formula	space group	case	observed	functional	result
La2Ru4ZnSn3	P-4m2	-	-	PET-OMat-S (machine-learned potential)	lowest zone-center optical phonon frequency (negative if imaginary) -56.93 1/cm
PbSi3CGe3	R3m	-	-	DFT-PBEsol	lowest zone-center optical phonon frequency (negative if imaginary) 48.50 1/cm
Li2AgSn	F-43m	-	-	DFT-HSE06	lowest zone-center optical phonon frequency (negative if imaginary) 121.7 1/cm
LaTi2MgC	P4/mmm	-	-	DFT-HSE06	lowest zone-center optical phonon frequency (negative if imaginary) -66.23 1/cm
Ta2W2CN3	P3m1	-	-	DFT-PBEsol	lowest zone-center optical phonon frequency (negative if imaginary) 95.68 1/cm; phonon-induced electrical resistivity parallel to the basal plane at 300 K 44.47 μΩ-cm; phonon-limited resistivity along the c axis at 300 K 86.10 μΩ-cm; λep 0.586; electron mean free path (EMFP) at 300 K 4.478 nm
CdLa3O	Pm-3m	-1% uniaxial strain along [110]	-	HSE12s	lowest zone-center optical phonon frequency (negative if imaginary) 75.53 1/cm
Au4Pd3	I4/mmm	-	-	SevenNet-l3i5 (machine-learned potential)	lowest zone-center optical phonon frequency (negative if imaginary) 36.58 1/cm
W2AuPd3	Pmm2	-	-	DFT-PBEsol	lowest zone-center optical phonon frequency (negative if imaginary) 71.80 1/cm
BeHgZnTe3	Imm2	-	-	DFT-HSE06	lowest zone-center optical phonon frequency (negative if imaginary) 32.73 1/cm
Ti2VSi3	Amm2	at 4 GPa	-	DFT-PBEsol	lowest zone-center optical phonon frequency (negative if imaginary) 157.0 1/cm
aluminum arsenide (AlAs)	P42/mnm	-	AlAs (F-43m): thermal conductivity 0.8 W/(cm K) (300 K); AlAs (zincblende, F-43m): thermal conductivity 0.8 W/(cm K), or 80 W/(m K)	DFT-PBEsol	lowest zone-center optical phonon frequency (negative if imaginary) 25.68 1/cm; average κL at 300 K 22.53 W m⁻¹ K⁻¹; κL (⊥ c, 300 K) 19.51 W m⁻¹ K⁻¹; c-axis component of the lattice thermal conductivity tensor at 300 K 28.56 W m⁻¹ K⁻¹; average κL at 300 K (isotopically pure) 22.53 W m⁻¹ K⁻¹
YRu2SiP	I4mm	on the lattice of YFe2SiP	-	MACE-MPA-0 (machine-learned potential)	lowest zone-center optical phonon frequency (negative if imaginary) 159.5 1/cm